formula  space group  system  method  remark  ΔE_sub [eV]
LaPt2B2C  I4/mmm, #139  C-site N (N_C), 1 out of 5  PBEsol  -  -1.98
thortveitite-type In2Ge2O7  C2/m, #12  Ge-site Cr (Cr_Ge), 1 out of 8  PBEsol  -  -0.27
tantalum boride (Ta3B2)  P4/mbm, #127  Ta-site Nb (Nb_Ta) (12-fold site), 1 out of 24  r²SCAN+SOC  -  0.07
4H-ZnS  -  S-site Br (Br_S) (site 1 of 2), 1 out of 16  r²SCAN+D3(BJ)-ATM+SOC  doubtful: this method may have relaxed the cell to another structure than the given one  2.41
magnesium zinc sulfide (MgZn6S7)  R3m, #160  S-site N (N_S) (site 7 of 7), 1 out of 21  LDA  doubtful: it includes the strain energy of another functional's geometry  2.21
delta′-NbN  P63/mmc, #194  N-site F (F_N), 1 out of 18  r²SCAN  -  1.65
Ba2AuIn4Ge3  C222  Bi substituting for Ge (4-fold site), 1 in 9  HSE06  -  -0.03
SnGe3Si  Cm, #8  Ge-site Al (Al_Ge) (site 4 of 6), 1 out of 18  r²SCAN  doubtful  0.08
tungsten boride (W2B)  I4/mcm, #140  W-site Ni (Ni_W), 1 out of 16  r²SCAN  -  0.60
FeGa3  P42/mnm  Ta substituting for Ga (2-fold site), 1 in 24  LDA  doubtful: it includes the strain energy of another functional's geometry  1.61
intermetallic Ba2Sr3InGa5  P-6m2, #187  Ga-site Pb (Pb_Ga) (3-fold site), 1 out of 20  r²SCAN  -  0.00
intermetallic Ti5Sn3  P63/mcm, #193  Sn-site Pb (Pb_Sn), 1 out of 12  r²SCAN+SOC  doubtful: it includes the strain energy of another functional's geometry  0.73
MgI2  P3m1  Se substituting for I (site 3 of 6), 1 in 24  HSE06+D3(BJ)  doubtful: it includes the strain energy of another functional's geometry  2.14
Ca2TiIr3  P63/mmc  Ta substituting for Ti, 1 in 6  PET-OMat-S (machine-learned potential)  -  0.41
vanadium tantalum molybdenum sulfide (V2TaMoS8)  P-6m2, #187  S-site Sb (Sb_S) (site 4 of 4), 1 out of 24  rVV10  -  2.29
Ti4CrC2N3  R3m, #160  N-site F (F_N) (site 1 of 3), 1 out of 12  PBEsol  -  -0.86